DFT results

Compound & System & Functional & Remark & Result \\
\hline
gaseous TaO(NH2)3 & name: triamidooxotantalum & B2GP-PLYP-D3(BJ)//ωB97X-D3(BJ) & not checked against measurements & adiabatic IP 8.92 eV \\
gaseous MnCl(CO)4 & name: tetracarbonylchloromanganese & r2SCAN-D4//ωB97X-D3(BJ) & not checked against measurements & adiabatic IP 9.10 eV; EA (vertical) 2.20 eV; adiabatic electron affinity 2.62 eV; vertical electron detachment energy of the anion 2.79 eV \\